Simulation summary

triclinic (NH4)2Ni(H2P2O7)2·2H2O [P-1, No. 2] / r2SCAN+U+rVV10 / conduction-band effective mass: 43.00 mₑ
C6H4Cl2N2NiS [Pmma] / r2SCAN+rVV10 / conduction-band effective mass: 3.70 mₑ